Computed values

B3LYP run on Ga2Al3BSb2As4 (Cm) (remark: doubtful: it includes the strain energy of another functional's geometry) finished: alloy formation enthalpy from the Cm parent compounds Ga2Al3BAs6 and Ga2Al3BSb6 = 51.92 meV atom⁻¹